Calculated properties

Compound & Symmetry & Theory & Total magnetic moment per atom [μB/atom] \\
\hline
Li8Mn2Pa2O11 & P1 & r²SCAN+U & 0.00 \\
Am4S7 & P-42m & r²SCAN & 2.20 \\
YCo2RhB & P4/mmm & r²SCAN & 0.00 \\
Rb2LiAmBr6 & Fm-3m & r²SCAN+rVV10 & 0.60 \\
NiRhSe4 & P2/m & r²SCAN+rVV10 & 0.00 \\
CaNi2RuO6 & R3 & r²SCAN+U & 0.00 \\
Ag2AuF6 & P21/c & r²SCAN & 0.11 \\
Cs3AgMn2Cl9 & P-3m1 & r²SCAN+U+rVV10 & 0.60 \\
CsUTiSe5 & Pmma & r²SCAN+rVV10 & 0.25 \\
Ti6Mn5In & Immm & r²SCAN & 0.56 \\
NaCrSi2O6 & C2/c & r²SCAN+U & 0.30 \\
V2Mo3Cr4 & P-3m1 & r²SCAN & 0.00 \\